r2SCAN run on TiTaN2 in I41/amd, No. 141 finished: ρ = 10.58 g/cc, signed distance to the hull of all other phases (positive above) = 148 meV atom⁻¹, cohesive energy per atom = 7.06 eV per atom, density of states at the Fermi level = 0.41 per eV per atom
r2SCAN run on Fe2CoIr in Fm-3m, No. 225 finished: magnetic moment = 2.31 μB/atom
r2SCAN run on Ruddlesden–Popper Sr3Ru2O7 in Ccce, No. 68 finished: ρ = 6.09 g/cc, signed distance to the hull of all other phases (positive above) = -1 meV atom⁻¹, cohesive energy per atom = 5.39 eV per atom, density of states at the Fermi level = 0.24 per eV per atom
PBE run on C15 SmRu2 finished: ρ = 10.59 g/cc, signed distance to the hull of all other phases (positive above) = 22 meV atom⁻¹, density of states at the Fermi level = 1.27 per eV per atom